First-principles data

r2SCAN predicts that Mn$_{4}$Sb$_{3}$Te [No. 187] has a DOS(E$_{F}$) (with SOC) of 0.36 per eV per atom.
r2SCAN gives TiZnSb$_{2}$O$_{6}$ [No. 6] an electron DOS effective mass of 5.2 mₑ, a 300 K effective density of conduction-band states N$_{C}$ of 3e+20 cm⁻³, an energy separation between the two lowest conduction bands of 0.34 eV, a hole effective mass of 2.7 mₑ, a m$_{h}$* (DOS) of 5.8 mₑ and a hole effective density of states (Nv) at 300 K of 3.5e+20 cm⁻³.
r2SCAN+rVV10 predicts that BeZrTe [Cmmm] has an EFG V$_{zz}$ (Be) of 0.25 ×10²¹ V/m², an asymmetry parameter η of the Be EFG tensor of 0.52, a magnitude of e²qQ/h at the Be site of 0.325 MHz, a highest Be NQR frequency of 0.170 MHz, an EFG V$_{zz}$ (Zr) of 1.06 ×10²¹ V/m² and an asymmetry parameter η of the Zr EFG tensor of 0.87.
r2SCAN+rVV10 predicts that C18H14CuN8O8S2 [P-1] has a hole effective mass at 3° from the b axis of 4.2 mₑ and a hole eff. mass (13° from a) of 13 mₑ.
r2SCAN+rVV10 predicts that MgCuFrSe$_{2}$ [No. 67] has an electron effective mass of 0.40 mₑ.
r2SCAN+rVV10 shifted to the HSE06 gap gives K$_{2}$TiO$_{6}$H$_{6}$ [No. 148] a direct absorption onset at α = 1 μm⁻¹ of 5.15 eV, a calculated absorption onset relative to the band gap of 0.09 eV, a direct absorption onset at α = 10 μm⁻¹ of 5.51 eV, a direct optical absorption coefficient α at λ = 589 nm of 0.00 per μm and a theoretical maximum power conversion efficiency of a 0.5 μm thick solar cell from direct absorption of 0.0 %.
r2SCAN gives Mo$_{2}$Nb$_{3}$Hf [No. 123] a Hf-5d N(E$_{F}$) per eV per Hf atom of 1.03, a Nb-4d N(E$_{F}$) per eV per Nb atom of 0.92 and a Mo-4d N(E$_{F}$) per eV per Mo atom of 0.84.
HSE06 gives MnBa$_{3}$Sb$_{2}$O$_{6}$ [No. 164] a calculated VBM–CBM gap of 0.00 eV.